crystal	space group	method	shear modulus [GPa]	Young's modulus [GPa]
ThCu6Ga6	Immm	PBEsol	66	169